Calculations on the reaction Ru(C6H6)(chd)* → Ru(chd)* + C6H6* on Ru(0001) precovered with 3.8 NH per nm² (1.59 nm² cell, chd: 1,3-cyclohexadiene) with RPBE//rev-vdW-DF2 (remark: the path may rise further; any barrier to entering the layer is left out; only an estimate, as no saddle converged) yield a saddle-point energy with respect to the gaseous reactant of 1.86 eV.